{"compound": "NbRhAl2", "space_group": "#65", "method": "MS-PBEl", "N(E) within ~0.4 eV of EF [states/eV per atom]": 0.362}